Simulation summary

Mo (space group Im-3m), substitutional Os atom by DFT-r2SCAN (remark: not checked against measurements) → dissolution energy of Os, referenced to bulk Os 0.51 eV
amorphous-phase HfSiO4, reaction Hf-O + H2S → Hf-SH + H-O of one molecule with one Hf-O bond, for one 1.97 Å Hf–O bond selected for low product energy, attacked Hf coordinated by 6 O, leaving O by 2 Hf, Hf–O–Hf angle 107° by r2SCAN+rVV10 (remark: this method missed its lab check on reaction energies; a learned potential made the glass; other bonds change too; the search is unsure in glasses with a metal; the attacked bond doesn't fully break) → overall reaction energy from the free gas molecule and guest-free glass to the product (negative if downhill) -1.15 eV
Σ3 (111)[1-10] symmetric tilt grain boundary of CsCl-structured NiAl with substitutional Ag on Al sites, number of solute atoms per unit GB area = 1.76 nm⁻² by r2SCAN + Landauer transport (remark: this method missed its lab check on pure metals' clean boundaries; may not be converged) → solute contribution to the specific grain boundary resistance 0.079 fΩ m², Sharvin-corrected specific resistance 0.778 fΩ m², mean electron reflection probability 45.7 %, ballistic Landauer conductance per unit area 0.5869 ×10¹⁵ S/m²
zinc-blende InSb (space group F-43m), Nb on In's site by r2SCAN+rVV10 → shortest Nb–Sb bond length, q = +1 2.74 Å, displacement of Nb from the lattice site in charge state +1 0.11 Å, shortest Nb–Sb bond length, q = 0 2.76 Å, displacement of Nb from the lattice site in charge state 0 0.09 Å
SiCl4* → SiCl3* + Cl* step on Si-terminated NiSi2(111) at a PF3 precoverage of 1.7 nm⁻², A = 1.15 nm² by harmonic transition-state theory on r2SCAN+rVV10//rev-vdW-DF2 (remark: the same calculation in rev-vdW-DF2 missed its lab check on clean surfaces' barriers; any barrier to entering the layer is left out; only an estimate, as no saddle converged; may be too fast, as any rise to the separated fragments isn't counted) → log10 of the unblocked reaction probability per gas-surface encounter at 300 °C (no blocking by the layer) -5.2
HfH3I + H2 → HfH4 + HI (gas-phase protonolysis) by ωB97M-V//ωB97X-D3(BJ) (remark: this method missed its lab check on transition metals' reaction enthalpies) → reaction enthalpy ΔH_r (298 K) 185.8 kJ mol⁻¹, reaction Gibbs energy Δ_rG at 100 °C and 1 bar 182.6 kJ mol⁻¹, reaction Gibbs energy Δ_rG at 200 °C and 1 bar 182.1 kJ mol⁻¹, reaction Gibbs energy Δ_rG at 300 °C and 1 bar 181.7 kJ mol⁻¹, reaction Gibbs energy Δ_rG at 400 °C and 1 bar 181.5 kJ mol⁻¹
amorphous In-Zn oxide (In:Zn = 1:2), H atom (neighbours Zn at 1.83 Å (which has 4 O), In at 1.89 Å (5 O), In at 2.28 Å (5 O); nearest O at 2.41 and 2.48 Å) at interstitial H (charge -1; as H on metal; nearest metals Zn at 1.8 Å, In at 1.9 Å, In at 2.3 Å, Zn at 2.8 Å and Zn at 3.2 Å) by LAK on r2SCAN geometries (remark: such values missed their lab check, which had only other elements; a learned potential made the glass; usually not the lowest form at this charge; includes a lasting rearrangement of the glass) → C_Q(²H) -0.037 MHz, asymmetry parameter η of the electric field gradient tensor 0.30
solid Fe(C8H14NO)2 (C8H14NO has SMILES CC([O-])=CC(C)=NC(C)C), molecular crystal, space group Iba2, 4 formula units per primitive cell by rev-vdW-DF2 (remark: this method missed its lab check on differences between like compounds; this functional's sublimation energies depend on the pseudopotentials) → heat of sublimation at 298 K 133.5 kJ mol⁻¹